{"formula": "a single Ti adatom at a B step (with a triangular microfacet) of Ir(111)", "xc": "r²SCAN+rVV10", "remark": "this method missed its lab check on metal adatoms; the program warned about an electronic state", "adsorption energy at the step's foot, from the free atom (negative if bound) [eV]": -7.194}
{"formula": "H2* → 2 H* on Me-amd-precovered Rh(111) (2.5 Me-amd nm⁻²)", "case": "1.57 nm² cell, Me-amd: N,N'-dimethylacetamidinate", "xc": "harmonic transition-state theory on rev-vdW-DF2", "remark": "this method missed its lab check on clean surfaces' barriers", "log10 of the backward rate constant in s⁻¹ (300 °C, per site at unit coverages)": 7.6, "log10 of the reaction probability per collision from the gas (300 °C, if the layer doesn't block it)": 0.0}
{"formula": "H–I bond scission in adsorbed HI to give adatoms on fluorine-precovered Mo(110) (10.7 F atoms/nm²)", "case": "supercell area of 1.12 nm²", "xc": "RPBE//rev-vdW-DF2", "remark": "the layer rearranges into a higher form than its reference, and a lower one may exist; the layer has a lower arrangement that the search missed; the saddle is mainly another motion than the bond's breaking; the top lies below the separated reactants or products", "reverse activation barrier from the separately adsorbed products [eV]": 2.04}
{"formula": "an O vacancy with added 2 H near the interface of SiO2 on GaN(1-100)", "case": "0.7 Å into the amorphous SiO2 from interface 1", "xc": "HSE06 hybrid DFT", "remark": "one site in one model; a metastable level; includes a wider rearrangement of the stack; this method missed its lab check", "transition level above valence band of GaN (+2/+1) [eV]": 3.00}
{"formula": "InGaZnO4 with an amorphous structure", "case": "Zn atom (neighbours O at 1.98, 2.04, 2.11 and 2.14 Å; H at 1.69 Å; nearest metal In at 2.89 Å; 1.69 Å from the defect) at an O vacancy holding one H (charge -1; as H on metal; the missing O was bonded to 3 In and 1 Zn; nearest metals In at 2.1 Å, In at 2.1 Å, In at 2.4 Å, Zn at 2.4 Å and Zn at 3.0 Å)", "xc": "LAK on r²SCAN geometries", "remark": "such values missed their lab check; a learned potential made the glass; it may ionize in a larger cell; metals trap two of the electrons, and in HSE06 such forms are almost never as stable as charge +1", "quadrupole coupling C_Q of ⁶⁷Zn [MHz]": 13.6, "field-gradient asymmetry η": 0.84}
{"formula": "product complex of the gas-phase reaction Ru(cyclo[CHCHCHCHN])(EtCp) + Si(OH)3(Si(OH)3) → Ru(Si(OH)3)(EtCp) + Si(OH)3(cyclo[NCHCHCHCH])", "case": "singlet; second reactant: a molecular model of an oxygen vacancy, which is an Si-Si bond; surface modeled: silica", "xc": "PBE0-D3(BJ)//ωB97X-D3(BJ)", "remark": "not checked against measurements", "enthalpy at 298 K relative to the separated reactants [kJ/mol]": -86.2}
{"formula": "Ru(0001)/amorphous SiO2/Ru(0001) with an excess of 1.1 O atoms nm⁻²", "case": "Si atom (bonded to 3 O at 1.63 to 1.68 Å and 1 N at 1.65 Å; bonded to the added N; 4.6 Å into the amorphous SiO2 from the electrode's outer plane) at N on O's site (4.4 Å into the amorphous SiO2 from the electrode's outer plane) in a stack", "xc": "LAK ΔSCF on r²SCAN geometries", "remark": "atoms' shifts narrowly missed their lab check; one small model of the interface; the frozen core made Si's shifts 12% too large in test molecules", "core-level Si 2p binding-energy shift (relative to the same atom without the defect) [eV]": -2.65}
{"formula": "O vacancy near the interface of an amorphous Al2O3 layer on a MoS2 monolayer", "case": "3.7 Å into the amorphous Al2O3 from interface 1, total charge 0, reaction: the O vacancy + H2 → 2 H on its cations", "xc": "HISS", "remark": "one path at one site in one model; an end point may not be fully relaxed; may include a change elsewhere in the stack; not checked against measurements", "energy of the final state relative to the neutral site alone and H2 in the gas [eV]": -0.35}